With r2SCAN+rVV10, we obtain for the reaction HfCl4 → HfCl3* + Cl* at a full inhibitor layer of butanethiol (bound by BuSH + OH* → C4H9S* + H2O; 5.7 per nm²) on wurtzite CoO(0001) with 5.7 bridging OH per nm² (a model of cobalt's native oxide) (1.40 nm² cell) (remark: not checked against measurements; a structure isn't fully relaxed; from a constrained structure, not a true saddle) an energy of the transition state with respect to the separated reactants of 2.78 eV, a barrier height measured from the adsorbed state of 3.10 eV and a TS energy on the inhibited surface relative to that on the uninhibited surface, each at its best site of 5.54 eV.
Calculations on the reaction [CO2]H* + RuO4 → [CO2]ORuO2(OH)* at a full inhibitor layer of HCOOH (bound by HCOOH → CHO2* + ½ H2; 7.6 per nm²) on bare Ru(0001) (1.57 nm² cell) with optB88-vdW//r2SCAN+rVV10 (remark: not checked against measurements) yield an energy of the transition state with respect to the separated reactants of -0.09 eV, a barrier height measured from the adsorbed state of 1.14 eV and a reaction energy to the adsorbed products, relative to the separated reactants of -1.89 eV.